First-principles data

Calculations on neutral antisite Rh on the Mo sublattice (Rh_Mo) (site 3 of 3) in orthorhombic Mo₃Rh₅ (Amm2) (32-atom cell) with DFT-HSE06 yield a density of states within about 0.4 eV of the Fermi level of 0.581 states/eV per atom. With r2SCAN+rVV10, we obtain for a 2D slab of monoclinic SnGeS₃ (P2₁/c) (1 layer) an electron effective mass of 0.51 m_e. With DFT-r2SCAN, we obtain for orthorhombic Fe₅Ir(100) (Cmmm) (8.1 Å film) a magnetic moment of 2.50 μB/atom. With MACE-MPA-0 (machine-learned potential), we obtain for tetragonal Ti₄WCo₃ (P4/mmm) a volume of 13.9 Å³/atom. Calculations on a Ta dopant on a vanadium site (Ta_V) in cubic VNi₃Se₄ (P-43m) (1 in 4) with AM05 (remark: doubtful: it includes the strain energy of another functional's geometry) yield a substitution energy of 0.21 eV. With DFT (LDA), we obtain for a Se dopant on an In site (Se_In) in wurtzite InAs (1 in 18) (remark: doubtful) a net spin moment of the cell of 0.000 μB and a largest spin moment on one atom of 0.000 μB. Calculations on monoclinic HfZr₂NbS₈ (C2/m) with DFT-r2SCAN yield a density of states within about 0.4 eV of the Fermi level of 0.319 states/eV per atom. Calculations on monoclinic Pb₄CdS₂Te₃ (Cm) with DFT-PBEsol yield a hole mass (harmonic mean over directions) of 0.203 m_e. Calculations on a neutral vacancy on the In sublattice (V_In) in hexagonal Co₂Ni₂InSb (P-6m2) (36-atom cell) with DFT-PBEsol (remark: not the ground state) yield a density of states within about 0.4 eV of the Fermi level of 1.149 states/eV per atom, a spin polarisation near the Fermi level of -50.09 % and a largest spin moment on one atom of 1.269 μB. With DFT-r2SCAN, we obtain for tetragonal ScPtPdZn (I-4m2) a lattice constant a of 4.133 Å and a lattice constant c of 7.347 Å. With AM05, we obtain for Rh substituting for Pb in galena (PbS) (Fm-3m) (1 in 16) (remark: doubtful) a net spin moment of the cell of 1 μB and a largest spin moment on one atom of 0.323 μB. With DFT-r2SCAN, we obtain for a neutral Ni self-interstitial (Niᵢ) in monoclinic NiNb₂S₆ (C2/m) (27-atom cell, from the pure elements) (remark: doubtful: it includes the strain energy of another functional's geometry) a formation energy of -0.27 eV.